Calculated properties

Q: What does r²SCAN+rVV10 give for Al2 cluster on freestanding monolayer MoS₂ with one in 16 top S atoms missing (lowest form found, unreacted with the surface) (remark: this method missed its lab check; the flat form isn't level)?
A: The E_f/atom, referenced to the bulk metal is 0.63 eV and the cluster binding energy per atom with respect to atoms in vacuum (> 0 if bound) is 3.11 eV.

Task: estimate the r²SCAN+rVV10 result for the clean Ta-terminated θ-TaN(0001) surface with an adsorbed Pd_3 cluster (lowest form found, unreacted with the surface) (remark: this method missed its lab check; the program warned about an electronic state; the slab's magnetism may be an artefact; this method wrongly makes the bulk metal magnetic).
Answer: E_f/atom, referenced to the bulk metal -0.99 eV

Task: estimate the GGA-PBEsol result for a 4-atom Mo cluster on bare Si0.5Ge0.5(100), with buckled dimers (p(2×2)) (lowest form found, unreacted with the surface) (remark: the same calculation in r2SCAN+rVV10 missed its lab check; may include a change of the surface itself; an atom lies within the surface; a much lower form may have been missed; rests on an intact structure that is metastable against reacting with the surface; the flat form isn't level).
Answer: E_f/atom, referenced to the bulk metal 1.42 eV, cluster binding energy per atom with respect to atoms in vacuum (> 0 if bound) 5.70 eV and energy to split into supported clusters of 2 and 2 atoms 1.13 eV

Task: estimate the rev-vdW-DF2 result for a 5-atom Cu cluster on Si(111), with one H on each top Si atom (lowest form found, unreacted with the surface) (remark: the same calculation in r2SCAN+rVV10 missed its lab check; a larger cell may hold a lower, longer shape; rests on an intact structure that is metastable against reacting with the surface).
Answer: E_f/atom, referenced to the bulk metal 1.40 eV, cluster binding energy per atom with respect to atoms in vacuum (> 0 if bound) 2.20 eV and energy to split into supported clusters of 3 and 2 atoms 1.52 eV

Q: What does r²SCAN+rVV10 give for Au_5/1T-HfS₂ (monolayer) (lowest form found, unreacted with the surface) (remark: this method missed its lab check)?
A: The E_f/atom, referenced to the bulk metal is 1.37 eV, the cluster binding energy per atom with respect to atoms in vacuum (> 0 if bound) is 2.45 eV and the energy to split into supported clusters of 3 and 2 atoms is 1.60 eV.

Task: estimate the RPBE result for a cluster of 3 Au atoms on the clean Ti termination of TiN(111) (lowest form found, unreacted with the surface) (remark: the same calculation in r2SCAN+rVV10 missed its lab check; the slab's magnetism may be an artefact).
Answer: E_f/atom, referenced to the bulk metal -1.10 eV and cluster binding energy per atom with respect to atoms in vacuum (> 0 if bound) 3.55 eV

Q: What does rev-vdW-DF2 give for 3-atom rhodium nucleus on α-cristobalite SiO₂(101) bearing 4.9 single (non-geminal) silanols per nm² (lowest form found, unreacted with the surface) (remark: the same calculation in r2SCAN+rVV10 missed its lab check; rests on an intact structure that is metastable against reacting with the surface)?
A: The E_f/atom, referenced to the bulk metal is 3.29 eV and the cluster binding energy per atom with respect to atoms in vacuum (> 0 if bound) is 2.82 eV.

Q: What does GGA-PBEsol give for a 4-atom Fe cluster on bare monoclinic HfO2(-111) (lowest form found, unreacted with the surface) (remark: the same calculation in r2SCAN+rVV10 missed its lab check)?
A: The E_f/atom, referenced to the bulk metal is 2.02 eV, the cluster binding energy per atom with respect to atoms in vacuum (> 0 if bound) is 3.64 eV and the energy to split into supported clusters of 2 and 2 atoms is 2.48 eV.

Task: estimate the GGA-PBEsol result for a supported Ir_4 cluster on NH₂- and NH-covered β-Si₃N₄(101̄0) (4.5 and 4.5 per nm², respectively) (lowest form found, unreacted with the surface) (remark: the same calculation in r2SCAN+rVV10 missed its lab check; may include a change of the surface itself; an atom lies within the surface; rests on an intact structure that is metastable against reacting with the surface).
Answer: E_f/atom, referenced to the bulk metal 3.03 eV, cluster binding energy per atom with respect to atoms in vacuum (> 0 if bound) 5.35 eV and energy to split into supported clusters of 2 and 2 atoms 4.77 eV

Q: What does GGA-PBEsol give for monolayer WSe₂ with an adsorbed Ta_6 cluster (lowest form found, unreacted with the surface) (remark: the same calculation in r2SCAN+rVV10 missed its lab check)?
A: The E_f/atom, referenced to the bulk metal is 2.80 eV, the cluster binding energy per atom with respect to atoms in vacuum (> 0 if bound) is 6.13 eV and the energy to split into supported clusters of 3 and 3 atoms is 6.53 eV.

Task: estimate the r²SCAN+rVV10 result for Co_4 cluster on the clean GaN(101̄0) surface (lowest form found, unreacted with the surface) (remark: this method missed its lab check; the flat form isn't level; the reference is hcp Co, though this method puts fcc lower).
Answer: E_f/atom, referenced to the bulk metal 1.46 eV

Q: What does GGA-PBEsol give for a 3-atom W cluster on Ti(0001) (lowest form found, unreacted with the surface) (remark: the same calculation in r2SCAN+rVV10 missed its lab check; rests on an intact structure that is metastable against reacting with the surface; the program warned about an electronic state; the slab's magnetism may be an artefact)?
A: The E_f/atom, referenced to the bulk metal is 1.57 eV and the cluster binding energy per atom with respect to atoms in vacuum (> 0 if bound) is 7.58 eV.

Task: estimate the r²SCAN+rVV10 result for a 4-atom Co cluster on monolayer WS2 (lowest form found, unreacted with the surface) (remark: this method missed its lab check; the reference is hcp Co, though this method puts fcc lower).
Answer: E_f/atom, referenced to the bulk metal 2.13 eV

Q: What does GGA-PBEsol give for a 3-atom Ir cluster on bare InP(110) (lowest form found, including any reaction with the surface) (remark: the same calculation in r2SCAN+rVV10 missed its lab check; may include a change of the surface itself; an atom lies within the surface; it reacts with the surface, and a lower structure may well be missing)?
A: The E_f/atom, referenced to the bulk metal is 0.70 eV and the cluster binding energy per atom with respect to atoms in vacuum (> 0 if bound) is 7.68 eV.

Task: estimate the r²SCAN+rVV10 result for a 2-atom Co cluster on bare WC(0001), ending in W (lowest form found, unreacted with the surface) (remark: this method missed its lab check; the reference is hcp Co, though this method puts fcc lower).
Answer: E_f/atom, referenced to the bulk metal 0.53 eV

Task: estimate the r²SCAN+rVV10 result for Co ad-cluster of 2 atoms on Mo(110) (lowest form found, unreacted with the surface) (remark: this method missed its lab check; its magnetic state differs between methods; the reference is hcp Co, though this method puts fcc lower).
Answer: E_f/atom, referenced to the bulk metal 0.53 eV

Q: What does GGA-PBEsol give for a 3-atom Cu cluster on Ge(100)-(2×1), with one H on each dimer atom (lowest form found, unreacted with the surface) (remark: the same calculation in r2SCAN+rVV10 missed its lab check; rests on an intact structure that is metastable against reacting with the surface; the flat form isn't level)?
A: The E_f/atom, referenced to the bulk metal is 1.38 eV and the cluster binding energy per atom with respect to atoms in vacuum (> 0 if bound) is 2.69 eV.

Q: What does GGA-PBEsol give for a 2-atom Cu cluster on bare C54-TiSi2(001) (lowest form found, including any reaction with the surface) (remark: the same calculation in r2SCAN+rVV10 missed its lab check; it reacts with the surface, and a lower structure may well be missing; the thin slab distorts; the surface is metastable, as it has a lower form)?
A: The E_f/atom, referenced to the bulk metal is 0.16 eV and the cluster binding energy per atom with respect to atoms in vacuum (> 0 if bound) is 3.92 eV.

Task: estimate the r²SCAN+rVV10 result for a 5-atom Pd cluster on bare β-Mo₂N(001) (lowest form found, unreacted with the surface) (remark: this method missed its lab check; the slab's magnetism may be an artefact; this method wrongly makes the bulk metal magnetic).
Answer: E_f/atom, referenced to the bulk metal -0.03 eV